DFT results

formula	space group	case	method	remark	result
rhombohedral HgMgS2	R-3m	substitutional Sb on the S site (Sb_S), on 1 of 14 sublattice sites	WC	-	total spin moment m_s of the cell 1 μ_B; maximum local spin moment 0.552 μ_B
tetragonal AlFe2Mn	I4/mmm	substitutional In on the Mn site (In_Mn), on 1 of 8 sublattice sites	N12	doubtful: the moment doesn't fit the electron count, so bands are partly filled on this k-mesh	total spin moment m_s of the cell 1.52 μ_B; maximum local spin moment 2.063 μ_B
CoCl3	C2/m	Sn substituting for Co, 1 in 8	r2SCAN	doubtful: the cells may be in different spin or electronic states, so their differences needn't come from the stated change	total spin moment m_s of the cell 27 μ_B; maximum local spin moment 2.910 μ_B
SrV3O7	Pmmn	Au substituting for V (10-fold site), 16.7% Au	PBEsol	-	total spin moment m_s of the cell 2 μ_B; maximum local spin moment 0.622 μ_B
K2TeSe3	P21/c	As substituting for Se (site 3 of 3), 1 in 12	HSE06	doubtful	total spin moment m_s of the cell 0.000 μ_B; maximum local spin moment 0.000 μ_B
rhombohedral Fe3Te8	R-3	substitutional Ni on the Fe site (Ni_Fe), on 1 of 9 sublattice sites	HSE06	-	total spin moment m_s of the cell 11.81 μ_B; maximum local spin moment 2.163 μ_B
monoclinic CdGe2Na2S6	Cc	substitutional Au on the Cd site (Au_Cd), on 1 of 4 sublattice sites	r2SCAN	-	total spin moment m_s of the cell 1 μ_B; maximum local spin moment 0.265 μ_B
orthorhombic BaCu2SnSe4 (copper barium tin selenide)	Ama2	substitutional vanadium on the Sn site, on 1 of 4 sublattice sites	r2SCAN	-	total spin moment m_s of the cell 1 μ_B; maximum local spin moment 1.485 μ_B
cubic CaSiSr	F-43m	neutral Si-site vacancy (V_Si), 24-atom supercell	r2SCAN	doubtful	total spin moment m_s of the cell 0.500 μ_B; maximum local spin moment 0.014 μ_B
MnCo4Ga3	R-3m	neutral Mn vacancy, 32-atom cell	PBEsol	doubtful	total spin moment m_s of the cell 12.74 μ_B
CaO6S2	-	substitutional Na on the Ca site (Na_Ca) in a sheet, on 1 of 4 sublattice sites	MS1	-	total spin moment m_s of the cell 1 μ_B; maximum local spin moment 0.045 μ_B
brownmillerite-type dicalcium aluminate	-	substitutional Pd on the Al site (Pd_Al) (4-fold site), on 1 of 8 sublattice sites	PBEsol	-	total spin moment m_s of the cell 1 μ_B; maximum local spin moment 0.421 μ_B
hexagonal C2NbTa	P-6m2	substitutional Cr on the Nb site (Cr_Nb), on 1 of 8 sublattice sites	LDA	doubtful	total spin moment m_s of the cell 0.947 μ_B
orthorhombic Br4CsLi2Rb	Amm2	substitutional S on the Br site (S_Br) (site 2 of 3), on 1 of 16 sublattice sites	r2SCAN+D3(BJ)	-	total spin moment m_s of the cell 1 μ_B; maximum local spin moment 0.677 μ_B
Lu2Te3	R-3	neutral Cu interstitial, 30-atom cell	HSE06	doubtful	total spin moment m_s of the cell 0.000 μ_B; maximum local spin moment 0.000 μ_B
hexagonal MnN2W	P6_3/mmc	substitutional Cr on the W site (Cr_W), on 1 of 8 sublattice sites	HSE06	doubtful: the result may owe much to the strain of another method's geometry	total spin moment m_s of the cell 39.81 μ_B
Cs2MnSnTe4	P-1	Cu substituting for Mn, 1 in 4	PBEsol	-	total spin moment m_s of the cell 14.03 μ_B; maximum local spin moment 4.174 μ_B
Sr3CaF8	I4/mmm	Bi substituting for Ca, 1 in 4	N12	-	total spin moment m_s of the cell 1.001 μ_B; maximum local spin moment 0.439 μ_B
TiSi2-type Al2Ru	-	substitutional Co on the Al site (Co_Al), on 1 of 16 sublattice sites	r2SCAN	doubtful: the moment doesn't fit the electron count, so bands are partly filled on this k-mesh	total spin moment m_s of the cell 3.778 μ_B; maximum local spin moment 2.240 μ_B
tetragonal AgInMg2S4	I-42m	substitutional Bi on the Mg site (Bi_Mg), on 1 of 10 sublattice sites	LDA	doubtful	total spin moment m_s of the cell 0.247 μ_B; maximum local spin moment 0.106 μ_B
FrKCl2	R-3m	neutral Cl vacancy, 28-atom cell	mTASK	-	total spin moment m_s of the cell 1 μ_B; maximum local spin moment 0.019 μ_B
olivine cobalt(III) phosphate	-	substitutional Ir on the Co site (Ir_Co), on 1 of 8 sublattice sites	BEEF-vdW	not the ground state	total spin moment m_s of the cell 26 μ_B; maximum local spin moment 2.931 μ_B
SnGeO3	P21/c	Al substituting for Ge, 1 in 8	HSE06	doubtful	total spin moment m_s of the cell 1 μ_B
MgLa2TiO6	C2/m	F substituting for O (5-fold site), 1 in 18	r2SCAN+D3(BJ)	-	total spin moment m_s of the cell 1 μ_B; maximum local spin moment 0.244 μ_B
H4MnPO5F	P-1	neutral H vacancy (site 3 of 4), 24-atom cell	r2SCAN+rVV10	-	total spin moment m_s of the cell 9 μ_B; maximum local spin moment 4.391 μ_B
TiPdPb	F-43m	Al substituting for Pb, 1 in 8	OFR2	doubtful	total spin moment m_s of the cell 0.406 μ_B; maximum local spin moment 0.069 μ_B
Ruddlesden-Popper Ba2O4Zr	I4/mmm	substitutional Rb on the Ba site (Rb_Ba), on 1 of 10 sublattice sites	BLYP	-	total spin moment m_s of the cell 0.969 μ_B; maximum local spin moment 0.087 μ_B
spinel CdIn2O4	Fd-3m	Cu substituting for In, 1 in 8	r2SCAN	-	total spin moment m_s of the cell 2 μ_B; maximum local spin moment 1.004 μ_B
monoclinic Cd3Mg2Se3Te2	Cm	neutral Cd on the Te site (Cd_Te) (next to 1 Cd and 3 Mg), 30-atom supercell	r2SCAN	doubtful: the moment doesn't fit the electron count, so bands are partly filled on this k-mesh	total spin moment m_s of the cell 1.556 μ_B; maximum local spin moment 0.173 μ_B
orthorhombic AlGd3O6	Cmc2_1	neutral Cu interstitial (Cu_i), 40-atom supercell	PBEsol	-	total spin moment m_s of the cell 83 μ_B; maximum local spin moment 6.847 μ_B
rhombohedral KScSeTe	R3m	neutral Se-site vacancy (V_Se), 28-atom supercell	PBEsol	doubtful: the moment doesn't fit the electron count, so bands are partly filled on this k-mesh	total spin moment m_s of the cell 1.13 μ_B; maximum local spin moment 0.097 μ_B
thortveitite-type scandium disilicate	-	substitutional K on the Sc site (K_Sc), on 1 of 6 sublattice sites	r2SCAN	-	total spin moment m_s of the cell 2 μ_B; maximum local spin moment 0.272 μ_B